DFT results

Q: What does DFT-r2SCAN give for IrLi7O6 (space group R3)?
A: The cohesive energy with spin-orbit coupling is 4.24 eV/atom.